Au1 La2 Li1 O2 Se2 (space group P-4m2); DFT-r2SCAN; calculated density 7.199 g/cm3; average distance from each atom to its closest neighbor 2.525 Å; a 4.124 Å; unit-cell edge length c 9.110 Å; average Au-site bond length (4 nearest neighbors) 2.661 Å
ordered GaP₀.₂As₀.₈ (space group I-4); DFT-r2SCAN; calculated density 5.078 g/cm3; average distance from each atom to its closest neighbor 2.410 Å; a 8.889 Å; unit-cell edge length c 5.622 Å; average Ga-site bond length (4 nearest neighbors) 2.435 Å
ordered W₀.₅Mo₀.₅Al (space group Cmmm); DFT-r2SCAN; calculated density 9.097 g/cm3; average distance from each atom to its closest neighbor 2.701 Å; a 5.405 Å; unit-cell parameter b 8.348 Å; unit-cell edge length c 2.701 Å; average Al-site bond length (12 nearest neighbors) 2.787 Å
GeBiF5 (space group C2/c); DFT-PBEsol; calculated density 4.607 g/cm3; average distance from each atom to its closest neighbor 2.075 Å; unit-cell parameter b 7.370 Å; unit-cell edge length c 8.631 Å; ∠(a, c) of the conventional cell 113.2 deg; average Ge-site bond length (4 nearest neighbors) 2.023 Å